Within r2SCAN meta-GGA, orthorhombic Sr2PdPt2 (space group Immm, No. 71) is found to have a C44 of 23.1 GPa, a C55 of 18.0 GPa and a C66 of 46.1 GPa.
orthorhombic Y3TaO7 (space group Cmcm, No. 63) was studied in r2SCAN meta-GGA, where its C11 equals 262 GPa, its C12 equals 100 GPa, its C13 equals 116 GPa, its C22 equals 310 GPa, its C23 equals 115 GPa and its C33 equals 331 GPa.